When C [P6$_{3}$/mmc, #194] (layered graphitic form, fully relaxed shear deformation on the (10$\bar{1}$0)[$\bar{1}$2$\bar{1}$0] slip system) is calculated with r2SCAN+rVV10 (remark: past the first instability in r2SCAN+rVV10), the gap between the layers (at 21% shear strain) is 3.299 Å, the gap between the layers (at 24.5% shear strain) is 3.277 Å, the gap between the layers (at 25.4% shear strain) is 3.280 Å, the gap between the layers (at 26.2% shear strain) is 3.262 Å, the gap between the layers (at 28% shear strain) is 3.250 Å and the gap between the layers (at 31.5% shear strain) is 3.193 Å.
We ran r2SCAN+rVV10 on molybdenum sulfide (MoS$_{2}$) [P6$_{3}$/mmc, #194] (2H, (0001)[1$\bar{1}$00] shear, all other stress components relaxed) and found that its gap between the layers (at 0% shear strain) is 3.103 Å, its gap between the layers (at 1.4% shear strain) is 3.104 Å, its gap between the layers (at 2.4% shear strain) is 3.111 Å, its gap between the layers (at 3% shear strain) is 3.116 Å, its gap between the layers (at 3.5% shear strain) is 3.118 Å and its gap between the layers (at 4.4% shear strain) is 3.134 Å.